First-principles data

Q: What does r2SCAN+rVV10 give for Fd-3m LuIr2(100) on Pmc21 AlInN2(010) [wurtzite (10-10)] (remark: this method failed a lab check: work of separation)?
A: The work of separation is 3.37 J/m².

Task: estimate the r2SCAN+rVV10 result for Fm-3m Ni(100)/Cmcm ZrSi2(010).
Answer: work of separation 5.11 J/m², shortest distance across 2.17 Å and contact potential -0.37 eV

Q: What does r2SCAN+rVV10 give for P63/mmc Lu(0001) on P-3m1 CaZn2As2(0001) (remark: this method failed a lab check: work of separation)?
A: The work of separation is 2.26 J/m².

Q: What does r2SCAN+rVV10 give for P-6m2 GaSe(0001)/Immm CsS(010)?
A: The work of separation is 0.22 J/m², the shortest distance across is 3.30 Å and the interface dipole is 0.64 eV.